DFT results

rhodochrosite (MnCO3) (R-3c), +2% uniaxial strain along [0001] | DFT-r2SCAN | max. atomic spin moment ms 4.566 Bohr magnetons | strain energy per atom 0.993 meV atom⁻¹ | uniaxial stress (+ tensile, − compressive) 1.802 GPa; vs experiment: unstrained MnCO3 (calcite, R-3c): ordered moment = 5 μB (for Mn)
PbCd3S4 (Pm) | DFT-PBEsol | atomic volume 27 Å³/atom